Calculated properties

[r2SCAN+rVV10] bare Ru(0001) surface, reaction [C11H26NSi]* + HfCp(NMe2)3 → NMe2* + [C11H26NSi]Hf(C5H5)(NMe2)2* (HfCp(NMe2)3 = (cyclopentadienyl)tris(dimethylamido)hafnium) at a full inhibitor layer of (dimethylamino)dimethyl(octyl)silane (bound by SiMe2(nOct)(NMe2) → SiC12H28N* + ½ H2; 1.9 per nm²), less one molecule per cell,, in-plane cell area 1.57 nm² (remark: not checked against measurements; from a constrained structure, not a true saddle; the reference layer relaxed to a lower form): saddle-point energy relative to the isolated reactants = 2.00 eV, barrier height measured from the adsorbed state = 3.33 eV
[rev-vdW-DF2//r2SCAN+rVV10] bare W(110) surface, reaction MoO2(acac)2 → MoO(acac)2* + O* (MoO2(acac)2 = bis(acetylacetonato)dioxomolybdenum) at a full inhibitor layer of (dimethylamino)trimethylsilane (bound by SiMe3(NMe2) → SiC5H14N* + ½ H2; 2.0 per nm²), in-plane cell area 1.48 nm² (remark: not checked against measurements; the inhibitors move aside, over an unknown barrier): saddle-point energy relative to the isolated reactants = -1.32 eV, barrier height measured from the adsorbed state = 0.76 eV, change in transition-state energy due to the inhibitor (inhibited − uninhibited, most favorable site on each) = 4.19 eV, reaction energy with the products still adsorbed, referenced to the separated reactants = -2.68 eV
[r2SCAN+rVV10] TiN (100), bare, reaction [C4H10Si]H* + MoO2Cl2 → [C4H10Si]MoO2Cl* + HCl at a full inhibitor layer of butylsilane (bound by SiH3(nBu) → SiC4H11* + ½ H2; 5.6 per nm²), in-plane cell area 1.78 nm² (remark: not checked against measurements; the reference layer relaxed to a lower form; the top may be a constrained point on the way into the layer): saddle-point energy relative to the isolated reactants = 2.66 eV
[rev-vdW-DF2//r2SCAN+rVV10] bare Cu(111) surface, reaction Ru(tmm)(CO)3 → Ru(CO)3* + tmm* (Ru(tmm)(CO)3 = tricarbonyl(trimethylenemethane)ruthenium) at a full inhibitor layer of butanoic acid (bound by nPrCOOH → C4H7O2* + ½ H2; 6.1 per nm²), in-plane cell area 1.48 nm² (remark: not checked against measurements; a surface atom is drawn up, over an unknown barrier; from a constrained structure, not a true saddle; its electronic state is in doubt; the inhibitors move aside, over an unknown barrier): saddle-point energy relative to the isolated reactants = 3.29 eV, barrier height measured from the adsorbed state = 3.62 eV, change in transition-state energy due to the inhibitor (inhibited − uninhibited, most favorable site on each) = 3.29 eV
[r2SCAN+rVV10] amorphous HfO2 with 6.7×10¹⁴ OH/cm², reaction O-H* + ZnEt2 → O-ZnEt* + C2H6 (ZnEt2 = diethylzinc) at a full inhibitor layer of (dimethylamino)trimethylsilane (bound by SiMe3(NMe2) + H* → SiC3H9* + C2H7N; 2.5 per nm²), in-plane cell area 1.19 nm² (remark: not checked against measurements; one patch of a glass that a learned potential made): saddle-point energy relative to the isolated reactants = -0.10 eV, barrier height measured from the adsorbed state = 0.56 eV, change in transition-state energy due to the inhibitor (inhibited − uninhibited, most favorable site on each) = 0.36 eV, reaction energy with the products still adsorbed, referenced to the separated reactants = -1.87 eV, overall reaction energy, separated reactants to separated products = -1.65 eV
[optB88-vdW//r2SCAN+rVV10] amorphous SiO2 with 4.1×10¹⁴ OH/cm², reaction O-H* + HfCl4 → O-HfCl3* + HCl at a full inhibitor layer of phenol (bound by phenol + OH* → C6H5O* + H2O; 4.1 per nm²), less one molecule per cell,, in-plane cell area 1.45 nm² (remark: not checked against measurements; one patch of a glass that a learned potential made; the slab has a lower form): saddle-point energy relative to the isolated reactants = 0.63 eV, barrier height measured from the adsorbed state = 1.39 eV, change in transition-state energy due to the inhibitor (inhibited − uninhibited, most favorable site on each) = 1.32 eV, reaction energy with the products still adsorbed, referenced to the separated reactants = 0.06 eV, overall reaction energy, separated reactants to separated products = 0.06 eV